First-principles data

| crystal | system | theory | remark | momentum-transfer cross section (at 100 eV) [Å²] | momentum-transfer cross section (at 300 eV) [Å²] | momentum-transfer cross section (at 1000 eV) [Å²] | momentum-transfer cross section (at 3000 eV) [Å²] |
|---|---|---|---|---|---|---|---|
| pair of neutral Al and Ti atoms in vacuum | lowest-energy state found, classical scattering from the repulsive branch, as a function of c.m. collision energy | scalar-relativistic CCSD(T) | not checked against measurements; less sure, as one determinant describes the pair poorly | 3.17 | 1.75 | 0.766 | 0.340 |
| pair of neutral Ne and Lu atoms in vacuum | lowest-energy state found, classical scattering from the repulsive branch, as a function of c.m. collision energy | scalar-relativistic CCSD(T) | not checked against measurements; less sure, as one determinant describes the pair poorly | 3.26 | 1.91 | 1.01 | 0.499 |
| pair of neutral Li and B atoms in vacuum | lowest-energy state found, classical scattering from the repulsive branch, as a function of c.m. collision energy | scalar-relativistic MP2 | not checked against measurements | 0.729 | 0.302 | 0.0867 | 0.0209 |
| pair of neutral Mg and In atoms in vacuum | lowest-energy state found, classical scattering from the repulsive branch, as a function of c.m. collision energy | scalar-relativistic MP2 | not checked against measurements | 3.70 | 2.25 | 1.10 | 0.524 |